{"formula": "ordered AgGa0.5Al0.5O2", "sg": "I-4, no. 82", "case": "Zn-for-Ga substitution, 1/4 substitution", "xc": "DFT (LDA)", "total spin magnetic moment of the cell [μB]": 0.998, "maximum local spin moment [μB]": 0.080}
{"formula": "ordered TaVGe0.5Si0.5", "sg": "P4mm, no. 99", "case": "In-for-Ge substitution, 1/4 substitution", "xc": "DFT (PBEsol)", "electronic DOS in a window of about ±0.4 eV centered on the Fermi energy [states/eV per atom]": 0.534}
{"formula": "TiIrCoAl", "sg": "F-43m", "case": "Pt substituting for Ir, 1 in 8", "xc": "DFT (r2SCAN)", "electronic DOS in a window of about ±0.4 eV centered on the Fermi energy [states/eV per atom]": 0.304, "spin polarization ratio near the Fermi energy [%]": 96.96, "total spin magnetic moment of the cell [μB]": 9, "maximum local spin moment [μB]": 1.355}
{"formula": "Ni2GaP", "sg": "P21/c", "case": "(001) surface, 7.8 Å film", "xc": "DFT (r2SCAN)", "E_vac − EF [eV]": 4.71}
{"formula": "Bi2Br2MgMnS4", "sg": "C2/m, no. 12", "xc": "DFT (r2SCAN)", "remark": "not the ground state", "effective mass of electrons [m0]": 0.45}
{"formula": "BiPtSb", "sg": "P213, no. 198", "case": "(001) face, d_slab = 9.9 Å", "xc": "DFT (LDA)", "electronic DOS in a window of about ±0.2 eV centered on the Fermi energy [states/eV per atom]": 0.412}
{"formula": "B2MoNi", "sg": "Pnma, no. 62", "case": "neutral Ni vacancy defect, 32-atom host supercell", "xc": "DFT (r2SCAN)", "avg. 1NN radial relaxation around the defect (+ outward, − inward) [angstrom]": -0.051, "largest displacement of a host atom [angstrom]": 0.107}
{"formula": "Cd3S2Te", "sg": "Cm, no. 8", "xc": "vdW-DF-cx", "computed largest energy gap near the Fermi level [eV]": 0.515, "computed occupied-unoccupied gap [eV]": 0.515}
{"formula": "AsGePZn", "sg": "Cc, no. 9", "case": "(010) face, d_slab = 11.8 Å", "xc": "OFR2", "computed energy gap [eV]": 0.70}
{"formula": "Al5As2Sb3", "sg": "Cm", "xc": "PET-MAD-S 1.6+D3(BJ) (machine-learned potential)", "cell volume per atom [Å³ per atom]": 26.3}
{"formula": "SbScSr", "sg": "P4/nmm, no. 129", "case": "Mg-for-Sc substitution, 1/8 substitution", "xc": "DFT (r2SCAN)", "electronic DOS in a window of about ±0.4 eV centered on the Fermi energy [states/eV per atom]": 0.983}
{"formula": "HfO6SnSr2", "sg": "P21/c, no. 14", "case": "neutral O vacancy defect (site 2 of 3), 40-atom cell, chemical potentials of the pure elements", "xc": "optPBE-vdW", "remark": "doubtful: it includes the strain energy of another functional's geometry", "defect formation enthalpy ΔHf [eV]": 4.96}